DFT results

r2SCAN+SOC predicts that MoCuZn [P4mm] has an enthalpy of formation of 0.12 eV atom⁻¹.
r²SCAN gives Y2Pt3PdSi2 [P3m1] a N(E) within ~0.2 eV of EF of 0.406 states/eV per atom.